Computed values

Crystal  Space group  Theory  Remark  Hole mass (harmonic mean over directions) [m_e]
double perovskite LiSr2ReO6  Fm-3m  DFT (PBEsol)  doubtful: the pseudopotential, basis or grid may have caused an error  1.438